DFT results

According to vdW-DF3-opt2, Cd<sub>2</sub>Pd (P-3m1) has a lowest Γ-point phonon frequency excluding acoustic modes (imaginary reported as negative) of 60.35 cm-1.

According to DFT-PBEsol, ordered In<sub>0.5</sub>Al<sub>0.5</sub>S (C2/m) has a lowest Γ-point phonon frequency excluding acoustic modes (imaginary reported as negative) of 44.55 cm-1.

At the hybrid DFT (HSE06) level, La<sub>3</sub>P<sub>2</sub>Se (Immm) shows a lowest Γ-point phonon frequency excluding acoustic modes (imaginary reported as negative) of 93.01 cm-1.

According to DFT-PBEsol, HgS<sub>4</sub>SeZn<sub>4</sub> (Imm2) has a lowest Γ-point phonon frequency excluding acoustic modes (imaginary reported as negative) of 30.93 cm-1.

At the DFT-PBEsol level, HfO<sub>6</sub>Pb<sub>2</sub>Zr (P1) (pressure: 6 GPa) shows a lowest Γ-point phonon frequency excluding acoustic modes (imaginary reported as negative) of 14.36 cm-1.

At the DFT-PBEsol level, Al<sub>2</sub>LaSi<sub>2</sub>Sr (P-3m1) shows a lowest Γ-point phonon frequency excluding acoustic modes (imaginary reported as negative) of 78.34 cm-1, a phonon-limited basal-plane resistivity at 300 K of 43.98 μΩ-cm, a phonon contribution to the c-axis resistivity at 300 K of 83.32 μΩ-cm, an electron-phonon coupling constant λ of 0.518 and an electronic mean free path ℓ at 300 K of 4.788 nm.

According to HISS, Heusler InMgPd<sub>2</sub> has a lowest Γ-point phonon frequency excluding acoustic modes (imaginary reported as negative) of 106.6 cm-1.

At the PET-OMAD-S+D3(BJ) (machine-learned potential) level, BrH phase III (Cmc2<sub>1</sub>) (pressure: 1 GPa) shows a lowest Γ-point phonon frequency excluding acoustic modes (imaginary reported as negative) of 47.49 cm-1.

At the hybrid DFT (HSE06) level, GaLiSrZn<sub>2</sub> (Imm2) shows a lowest Γ-point phonon frequency excluding acoustic modes (imaginary reported as negative) of 18.10 cm-1.

At the optPBE-vdW level, ordered CuIn<sub>0.5</sub>Ga<sub>0.5</sub> (P4/mmm) shows a lowest Γ-point phonon frequency excluding acoustic modes (imaginary reported as negative) of 62.49 cm-1.

At the PET-OMat-S (machine-learned potential) level, CuPd<sub>2</sub>Y<sub>3</sub> (P4/mmm) shows a lowest Γ-point phonon frequency excluding acoustic modes (imaginary reported as negative) of 57.52 cm-1.

According to DFT-PBEsol, rock-salt NaF (Fm-3m) (-1.5% biaxial strain in the (111) plane) (remark: doubtful) has a lowest Γ-point phonon frequency excluding acoustic modes (imaginary reported as negative) of 258.6 cm-1.

At the DFT (r2SCAN) level, CsHI<sub>2</sub> (I4/mcm) shows a lowest Γ-point phonon frequency excluding acoustic modes (imaginary reported as negative) of 18.66 cm-1, a mean clamped-ion dielectric constant of 3.067, a direction-averaged n(0) of 1.751 and a n<sub>e</sub> − n<sub>o</sub> of -0.215.

At the DFT-PBEsol level, ordered MgS<sub>0.25</sub>Se<sub>0.75</sub> (Pm-3m) (pressure: 3 GPa) shows a lowest Γ-point phonon frequency excluding acoustic modes (imaginary reported as negative) of 79.22 cm-1, a directionally averaged lattice thermal conductivity κ<sub>L</sub> at 300 K of 12.11 W/m·K and an average lattice thermal conductivity of the isotopically pure crystal at 300 K of 12.46 W/m·K.

According to MACE-MPA-0 (machine-learned potential), CdNa<sub>2</sub>STe (P3m1) ([1-100]–[0001] shear strain: +2.25%) has a lowest Γ-point phonon frequency excluding acoustic modes (imaginary reported as negative) of 66.11 cm-1.

At the DFT-PBEsol level, BaPb3O4 (I4mm) (+1.5% uniaxial strain along [100], other dimensions held) shows a lowest Γ-point phonon frequency excluding acoustic modes (imaginary reported as negative) of 56.58 cm-1, a mean clamped-ion dielectric constant of 6.152 and a direction-averaged n(0) of 2.480.

At the DFT-PBEsol level, AlAgZn (P-6m2) shows a lowest Γ-point phonon frequency excluding acoustic modes (imaginary reported as negative) of -36.69 cm-1.

According to SevenNet-l3i5 (machine-learned potential), Ag<sub>5</sub>CaSi (P4/mmm) has a lowest Γ-point phonon frequency excluding acoustic modes (imaginary reported as negative) of 33.70 cm-1.

At the DFT-PBEsol level, ordered ZnSe<sub>0.8</sub>Te<sub>0.2</sub> (I-4m2) (-2% isotropic strain within the (100) plane) shows a lowest Γ-point phonon frequency excluding acoustic modes (imaginary reported as negative) of 44.54 cm-1.

According to DFT (r2SCAN), BiCuIn<sub>2</sub>Sn (P3m1) has a lowest Γ-point phonon frequency excluding acoustic modes (imaginary reported as negative) of 45.19 cm-1.

At the rVV10 level, Hf<sub>3</sub>Se<sub>2</sub> (I4/mmm) (uniaxial ε_[110] = +1.5%, ε<sub>⊥</sub> = 0) shows a lowest Γ-point phonon frequency excluding acoustic modes (imaginary reported as negative) of 67.24 cm-1.

According to hybrid DFT (HSE06), WC-type NTa has a lowest Γ-point phonon frequency excluding acoustic modes (imaginary reported as negative) of 545.0 cm-1.

At the MACE-MPA-0 (machine-learned potential) level, rutile-type O<sub>2</sub>Zr (P4<sub>2</sub>/mnm) shows a lowest Γ-point phonon frequency excluding acoustic modes (imaginary reported as negative) of 112.9 cm-1.

According to DFT (r2SCAN), BaSrF2 (R-3m) has a lowest Γ-point phonon frequency excluding acoustic modes (imaginary reported as negative) of 75.07 cm-1.